Simulation summary

HSE06 hybrid DFT gives half-Heusler HfIrSb (F-43m, no. 216) a calculated smallest direct band-gap energy Eg,dir of 1.66 eV.
r2SCANh predicts that monoclinic lutetium tungsten oxide (Lu2W3O12) (C2/c, no. 15) has a calculated smallest direct band-gap energy Eg,dir of 5.11 eV, a calculated density of 8.26 g/cc and a decomposition energy ΔEd (compound minus competing phases) of -6 meV per atom.
HSE06 hybrid DFT gives orthorhombic Mg2ZnSe2S (Cmc21, no. 36) a calculated smallest direct band-gap energy Eg,dir of 3.50 eV, a calculated Eg^SOC of 3.41 eV, a calculated density of 3.50 g/cc and a decomposition energy ΔEd (compound minus competing phases) of 26 meV per atom.
HSE06 hybrid DFT gives monoclinic KTiO(NO3)3 (P21, no. 4) a calculated smallest direct band-gap energy Eg,dir of 4.54 eV.